{"formula": "ZrPt3Ge2Si2", "sg": "Pm", "xc": "r2SCAN", "density of states within about 0.2 eV of the Fermi level [states/eV per atom]": 0.343, "shear modulus (Hill average) [GPa]": 46.31, "Young's modulus (Hill average) [GPa]": 125.3, "Poisson's ratio (Hill average)": 0.353, "longitudinal speed of sound in a polycrystal [km/s]": 4.393, "transverse speed of sound in a polycrystal [km/s]": 2.094}
{"formula": "Sc2ZnSb4", "sg": "P-4m2", "xc": "HSE06", "density of states within about 0.2 eV of the Fermi level [states/eV per atom]": 0.237}
{"formula": "Rb2NbBr2I4", "sg": "C2/m", "xc": "r2SCAN", "density of states within about 0.2 eV of the Fermi level [states/eV per atom]": 0.998}
{"formula": "IrPd2", "sg": "I4/mmm", "case": "at 8 GPa", "xc": "mTASK", "density of states within about 0.2 eV of the Fermi level [states/eV per atom]": 1.567, "mean Fermi velocity [10⁵ m/s]": 3.613}